{"formula": "GaAs", "sg": "F-43m", "case": "in compression along [100], other stresses relaxed", "xc": "DFT-r2SCAN", "lateral strain normal to both the load axis and [010] at 0.8% axial compression [%]": 0.2, "lateral strain normal to both the load axis and [010] at 2% axial compression [%]": 0.6, "lateral strain normal to both the load axis and [010] at 4% axial compression [%]": 1.3, "lateral strain normal to both the load axis and [010] at 6% axial compression [%]": 2.0, "lateral strain normal to both the load axis and [010] at 8% axial compression [%]": 2.8, "lateral strain normal to both the load axis and [010] at 10% axial compression [%]": 3.6}
{"formula": "silicon(IV) oxide (SiO₂)", "sg": "P3₁21, no. 152", "case": "α-quartz structure, in tension along [10-10], other stresses relaxed", "xc": "DFT-r2SCAN", "lateral strain ε_lat parallel to [-12-10] at 42.5% axial extension [%]": -2.8, "lateral strain ε_lat parallel to [-12-10] at 43.8% axial extension [%]": -2.6}